First-principles data

Calculations on Ti₃Ta (space group Imm2, No. 44) with r2SCAN meta-GGA yield an EFG V_zz (Ta) of 12.8 ×10²¹ V/m², a quadrupole asymmetry parameter for tantalum of 0.14, a Ta quadrupolar coupling magnitude of 981 MHz and a max. NQR freq. (Ta) of 210 MHz.

Calculations on Rb₂VTeSe₂ (space group C2/m, No. 12) with r²SCAN+rVV10 yield an EFG V_zz (V) of 5.88 ×10²¹ V/m², a quadrupole asymmetry parameter for vanadium of 0.63, a V quadrupolar coupling magnitude of 7.40 MHz, a max. NQR freq. (V) of 1.52 MHz, an EFG V_zz (Te) of -7.44 ×10²¹ V/m² and a quadrupole asymmetry parameter for tellurium of 0.36.

Calculations on TlCu₂O₂(SeO₄)₂ (space group C2/m, No. 12) with r2SCAN meta-GGA yield an EFG V_zz (Se) of 7.97 ×10²¹ V/m² and a quadrupole asymmetry parameter for selenium of 0.97.

With r²SCAN+rVV10, we obtain for BaScSb (space group I4/mmm, No. 139) an EFG V_zz (Ba) of -0.13 ×10²¹ V/m², a quadrupole asymmetry parameter for barium of 0.00, a Ba quadrupolar coupling magnitude of 0.732 MHz, a max. NQR freq. (Ba) of 0.366 MHz, an EFG V_zz (Sc) of 2.70 ×10²¹ V/m² and a quadrupole asymmetry parameter for scandium of 0.54.

With r2SCAN meta-GGA, we obtain for Sr₂PtAgN (space group P4/mmm, No. 123) an EFG V_zz (N) of 0.13 ×10²¹ V/m², a quadrupole asymmetry parameter for nitrogen of 0.00, a N quadrupolar coupling magnitude of 0.062 MHz and a max. NQR freq. (N) of 0.047 MHz.

With r²SCAN+rVV10, we obtain for Cs₂NaTlCl₄ (space group P2/m, No. 10) an EFG V_zz (Na) of 0.36 ×10²¹ V/m², a quadrupole asymmetry parameter for sodium of 0.35, a Na quadrupolar coupling magnitude of 0.915 MHz, a max. NQR freq. (Na) of 0.467 MHz, an EFG V_zz (Tl) of 5.41 ×10²¹ V/m² and a quadrupole asymmetry parameter for thallium of 0.78.

Calculations on TlAlVF₆ (space group Imma, No. 74) with r²SCAN+U yield an EFG V_zz (Tl) of -5.92 ×10²¹ V/m², a quadrupole asymmetry parameter for thallium of 0.12, an EFG V_zz (Al) of 1.26 ×10²¹ V/m², a quadrupole asymmetry parameter for aluminum of 0.02, an Al quadrupolar coupling magnitude of 4.46 MHz and a max. NQR freq. (Al) of 1.34 MHz.

With r²SCAN+rVV10, we obtain for Cs₃AuHF (space group P2₁/m, No. 11) an EFG V_zz (H) of -0.021 ×10²¹ V/m², a quadrupole asymmetry parameter for hydrogen of 0.56, a H quadrupolar coupling magnitude of 0.0015 MHz, a max. NQR freq. (H) of 0.0013 MHz, an EFG V_zz (F) of -0.28 ×10²¹ V/m² and a quadrupole asymmetry parameter for fluorine of 0.84.

Calculations on Nb₁₂RuAl₃ (space group Pmmm, No. 47) with r2SCAN meta-GGA yield an EFG V_zz (Ru) of 0.67 ×10²¹ V/m², a quadrupole asymmetry parameter for ruthenium of 0.95, a Ru quadrupolar coupling magnitude of 7.49 MHz and a max. NQR freq. (Ru) of 2.00 MHz.

Calculations on Ta₆CoGa₂ (space group P6̄2m, No. 189) with r2SCAN meta-GGA yield an EFG V_zz (Co) of 4.16 ×10²¹ V/m², a quadrupole asymmetry parameter for cobalt of 0.00, a Co quadrupolar coupling magnitude of 42.2 MHz, a max. NQR freq. (Co) of 9.05 MHz, an EFG V_zz (Ga) of 5.39 ×10²¹ V/m² and a quadrupole asymmetry parameter for gallium of 0.00.

With r²SCAN+rVV10, we obtain for BaTbAgS₃ (space group C2/m, No. 12) an EFG V_zz (Ag) of -5.51 ×10²¹ V/m², a quadrupole asymmetry parameter for silver of 0.35, an EFG V_zz (Ba) of 4.13 ×10²¹ V/m², a quadrupole asymmetry parameter for barium of 0.85, a Ba quadrupolar coupling magnitude of 23.6 MHz and a max. NQR freq. (Ba) of 13.1 MHz.

Calculations on SrMgF₄ (space group P2₁/c, No. 14) with r2SCAN meta-GGA yield an EFG V_zz (Sr) of 6.73 ×10²¹ V/m², a quadrupole asymmetry parameter for strontium of 0.46, a Sr quadrupolar coupling magnitude of 49.7 MHz, a max. NQR freq. (Sr) of 8.13 MHz, an EFG V_zz (Mg) of 0.43 ×10²¹ V/m² and a quadrupole asymmetry parameter for magnesium of 0.28.

With r2SCAN meta-GGA, we obtain for La₂PdGe₃ (space group Pmm2, No. 25) an EFG V_zz (Pd) of 15.5 ×10²¹ V/m², a quadrupole asymmetry parameter for palladium of 0.33, a Pd quadrupolar coupling magnitude of 248 MHz and a max. NQR freq. (Pd) of 72.8 MHz.

Calculations on Ca₆GaAl (space group I4/mmm, No. 139) with r2SCAN meta-GGA yield an EFG V_zz (Ga) of -1.86 ×10²¹ V/m², a quadrupole asymmetry parameter for gallium of 0.00, a Ga quadrupolar coupling magnitude of 7.67 MHz, a max. NQR freq. (Ga) of 3.84 MHz, an EFG V_zz (Al) of -0.61 ×10²¹ V/m² and a quadrupole asymmetry parameter for aluminum of 0.00.

With r²SCAN+rVV10, we obtain for TaSeS (space group R3m, No. 160) an EFG V_zz (S) of -2.72 ×10²¹ V/m², a quadrupole asymmetry parameter for sulfur of 0.00, a S quadrupolar coupling magnitude of 4.56 MHz and a max. NQR freq. (S) of 2.28 MHz.

With r2SCAN meta-GGA, we obtain for AgCrO₃F (space group C2/m, No. 12) an EFG V_zz (F) of 10.2 ×10²¹ V/m² and a quadrupole asymmetry parameter for fluorine of 0.07.

Calculations on Mn₃Fe₉Co (space group P1, No. 1) with r2SCAN meta-GGA yield an EFG V_zz (Co) of 2.01 ×10²¹ V/m², a quadrupole asymmetry parameter for cobalt of 0.29, a Co quadrupolar coupling magnitude of 20.4 MHz and a max. NQR freq. (Co) of 4.33 MHz.

With r2SCAN meta-GGA, we obtain for Ca₃Pd₂Ag (space group Cmmm, No. 65) an EFG V_zz (Pd) of 1.26 ×10²¹ V/m², a quadrupole asymmetry parameter for palladium of 0.54, a Pd quadrupolar coupling magnitude of 20.0 MHz, a max. NQR freq. (Pd) of 5.71 MHz, an EFG V_zz (Ag) of 0.87 ×10²¹ V/m² and a quadrupole asymmetry parameter for silver of 0.35.

Calculations on BaInAsO (space group Pmc2₁, No. 26) with r²SCAN+rVV10 yield an EFG V_zz (Ba) of 7.90 ×10²¹ V/m², a quadrupole asymmetry parameter for barium of 0.77, a Ba quadrupolar coupling magnitude of 45.1 MHz, a max. NQR freq. (Ba) of 24.7 MHz, an EFG V_zz (In) of -11.4 ×10²¹ V/m² and a quadrupole asymmetry parameter for indium of 0.82.

With r²SCAN+U, we obtain for CsNiNbO2F4 (space group C2) an EFG V_zz (Ni) of 5.39 ×10²¹ V/m², a quadrupole asymmetry parameter for nickel of 0.05, a Ni quadrupolar coupling magnitude of 21.1 MHz, a max. NQR freq. (Ni) of 10.6 MHz, an EFG V_zz (Nb) of 13.7 ×10²¹ V/m² and a quadrupole asymmetry parameter for niobium of 0.68.

Calculations on FeRuRh₂ (space group P4/mmm, No. 123) with r2SCAN meta-GGA yield an EFG V_zz (Rh) of 0.89 ×10²¹ V/m² and a quadrupole asymmetry parameter for rhodium of 0.00.

Calculations on Tl₃La₂NpTe₆ (space group C2/m, No. 12) with r²SCAN+rVV10 yield an EFG V_zz (La) of 1.37 ×10²¹ V/m², a quadrupole asymmetry parameter for lanthanum of 0.14, a La quadrupolar coupling magnitude of 6.82 MHz and a max. NQR freq. (La) of 1.46 MHz.

Calculations on Mg₄Ag₂Ga₅ (space group P2/m, No. 10) with r2SCAN meta-GGA yield an EFG V_zz (Ag) of 5.72 ×10²¹ V/m² and a quadrupole asymmetry parameter for silver of 0.23.

Calculations on Hf2ZrRh4Si4 (space group Immm) with r2SCAN meta-GGA yield an EFG V_zz (Hf) of -6.13 ×10²¹ V/m², a quadrupole asymmetry parameter for hafnium of 0.83, a Hf quadrupolar coupling magnitude of 499 MHz, a max. NQR freq. (Hf) of 99.1 MHz, an EFG V_zz (Zr) of -4.61 ×10²¹ V/m² and a quadrupole asymmetry parameter for zirconium of 0.64.

With r2SCAN meta-GGA, we obtain for Ca₃La₂Ir₃O₁₄ (space group C2/m, No. 12) an EFG V_zz (La) of -24.0 ×10²¹ V/m², a quadrupole asymmetry parameter for lanthanum of 0.66, a La quadrupolar coupling magnitude of 119 MHz and a max. NQR freq. (La) of 24.4 MHz.

With r²SCAN+rVV10, we obtain for NaCaRhCl6 (space group P-31c) an EFG V_zz (Na) of -0.063 ×10²¹ V/m², a quadrupole asymmetry parameter for sodium of 0.00, a Na quadrupolar coupling magnitude of 0.157 MHz, a max. NQR freq. (Na) of 0.079 MHz, an EFG V_zz (Ca) of 1.45 ×10²¹ V/m² and a quadrupole asymmetry parameter for calcium of 0.00.

Calculations on Y₃Mg₃RhCuAl (space group P6̄, No. 174) with r2SCAN meta-GGA yield an EFG V_zz (Y) of 4.25 ×10²¹ V/m², a quadrupole asymmetry parameter for yttrium of 0.64, an EFG V_zz (Mg) of 0.25 ×10²¹ V/m², a quadrupole asymmetry parameter for magnesium of 0.64, a Mg quadrupolar coupling magnitude of 1.21 MHz and a max. NQR freq. (Mg) of 0.339 MHz.

With r2SCAN meta-GGA, we obtain for BaNi₂S₃ (space group Cmcm, No. 63) an EFG V_zz (Ba) of 6.62 ×10²¹ V/m², a quadrupole asymmetry parameter for barium of 0.21, a Ba quadrupolar coupling magnitude of 37.8 MHz, a max. NQR freq. (Ba) of 19.0 MHz, an EFG V_zz (Ni) of 4.22 ×10²¹ V/m² and a quadrupole asymmetry parameter for nickel of 0.13.

Calculations on CsK2MgBr5 (space group Immm) with r²SCAN+rVV10 yield an EFG V_zz (Cs) of 4.34 ×10²¹ V/m², a quadrupole asymmetry parameter for cesium of 0.39, a Cs quadrupolar coupling magnitude of 0.360 MHz, a max. NQR freq. (Cs) of 0.076 MHz, an EFG V_zz (K) of -0.98 ×10²¹ V/m² and a quadrupole asymmetry parameter for potassium of 0.30.

Calculations on CsSn4O8 (space group I4/m) with r2SCAN meta-GGA yield an EFG V_zz (Cs) of 6.60 ×10²¹ V/m², a quadrupole asymmetry parameter for cesium of 0.00, a Cs quadrupolar coupling magnitude of 0.548 MHz, a max. NQR freq. (Cs) of 0.117 MHz, an EFG V_zz (Sn) of 6.67 ×10²¹ V/m² and a quadrupole asymmetry parameter for tin of 0.12.

With r2SCAN meta-GGA, we obtain for Pd5ZnAl2 (space group Pbam) an EFG V_zz (Zn) of -3.02 ×10²¹ V/m², a quadrupole asymmetry parameter for zinc of 0.91, a Zn quadrupolar coupling magnitude of 8.89 MHz, a max. NQR freq. (Zn) of 2.39 MHz, an EFG V_zz (Al) of 0.83 ×10²¹ V/m² and a quadrupole asymmetry parameter for aluminum of 0.01.

Calculations on Cs₂NiPuO₆ (space group P3̄m1, No. 164) with r²SCAN+U yield an EFG V_zz (Cs) of 5.47 ×10²¹ V/m², a quadrupole asymmetry parameter for cesium of 0.00, a Cs quadrupolar coupling magnitude of 0.454 MHz, a max. NQR freq. (Cs) of 0.097 MHz, an EFG V_zz (Ni) of -0.75 ×10²¹ V/m² and a quadrupole asymmetry parameter for nickel of 0.05.